Calculated properties

MoAlGe2 in P42nm, no. 102 was studied in r2SCAN, where its volume equals 19.0 Å3/atom.
Y4RhH12 in Im-3m, no. 229 was studied in r2SCAN, where its magnetic moment per atom equals 0.17 μB per atom.
Li2Cu5S5 in C2, no. 5 was studied in r2SCAN, where its lowest of the three principal plasma energies equals 3.52 eV, its intermediate principal plasma energy normalized to the largest equals 0.90, its flat-surface absorptance averaged over the solar spectrum equals 44 %, its visible light transmittance of a film 10 nm thick equals 92 %, its LSPR quality factor −ε′/ε″ (λ = 633 nm) equals 1.28 and its reflectivity R(λ = 633 nm) equals 53 %.
Mo3C2 in R-3c, no. 167 was studied in anisotropic Eliashberg theory in r2SCAN, where its r2SCAN superconducting critical temperature from the anisotropic Eliashberg equations equals 25.5 K. When Mo3C2 (hexagonal, P63/mmc) is measured, the superconducting temperature is 8 K.